DFT results

| crystal | case | theory | remark | segregation energy from its most stable site in bulk CoSi2 (negative if bound) [eV] |
|---|---|---|---|---|
| interstitial O at the asymmetric 61.9° grain boundary (1 -5 5)/(-7 -1 1) (Σ17) in fluorite CoSi2 | site ranked 2 of 77 from the most stable by a learned potential, 0.99 solute atoms per nm² | RPBE | not checked against measurements; may depend on the cell's size | -1.15 |